Simulation summary

- Cs₂CrCl₄ in I4/mmm, tetragonal: r²SCAN+U+rVV10 volume scaling exponent of the magnetic moment -0.04, modulus of hydrostatic compression 22.3 GPa
- V₅Sb₄ in I4/m, tetragonal: DFT (r2SCAN) volume scaling exponent of the magnetic moment 1.08, modulus of hydrostatic compression 65.2 GPa
- Sc₅ZrC₄ in C2/m, monoclinic: DFT (r2SCAN) volume scaling exponent of the magnetic moment 0.10, modulus of hydrostatic compression 117 GPa
- La₅Fe₂Bi in Fmmm, orthorhombic: DFT (r2SCAN) volume scaling exponent of the magnetic moment 1.02, modulus of hydrostatic compression 38.5 GPa